Computed values

LDA gives sodium hydroselenide (NaHSe) in Ama2, No. 40 a computed widest gap near the Fermi level of 2.375 eV and a computed gap between filled and empty levels of 2.375 eV.